formula	case	theory	remark	portion of the band attributable to the stated motion [%]
(101) surface of α-cristobalite SiO2 with 4.9 Q³ silanols/nm²	band of the umbrella of CH3 bonded to C (mixed with the C-C stretch of CH2 bonded to C and Ru; 4 modes per cell) at the reacting site after the step O-H* + Ru(EtCp)(dmpd) → O-Ru(dmpd)* + EtCpH (dmpd = 2,4-dimethylpentadienyl), supercell cross-section 1.6 nm²	r²SCAN+rVV10	the product may have lower forms	50